First-principles data

According to r²SCAN, an In atom (with a share of the trapped electrons; neighbours O at 2.20, 2.26, 2.30 and 2.33 Å; nearest metal Zn at 2.67 Å; 1.78 Å from the defect) at an O vacancy holding one H (charge -1; as H on metal; the missing O was bonded to 1 In, 1 Ga and 1 Zn; nearest metals In at 1.8 Å, Zn at 1.9 Å, Ga at 2.1 Å, In at 2.7 Å and In at 3.5 Å) in amorphous-phase InGaZnO4 (remark: such values missed their lab check, which had only other elements; a learned potential made the glass; it may ionize in a larger cell; metals trap two of the electrons, and in HSE06 such forms are almost never as stable as charge +1) has a quadrupole coupling C_Q of ¹¹⁵In of -289 MHz and a field-gradient asymmetry η of 0.32.